Computed values

Compound; Space group; Method; Average DOS within approximately ±0.2 eV of the Fermi level [states/eV per atom]
tetranickel nitride (Ni4N); P-43m; DFT (PBE); 0.889